DFT results

formula & space group & system & method & remark & largest atomic spin magnetic moment [μ_B] \\
\hline
RbFeS$_{2}$ & C2/c & (0 0 1)-oriented surface, 4.8 Å slab & DFT-PBEsol & - & 2.298 \\
LiRuBi$_{2}$O$_{6}$ & R3 & - & vdW-DF-cx & not the ground state; doubtful: the moment doesn't fit the electron count, so bands are partly filled on this k-mesh & 1.670 \\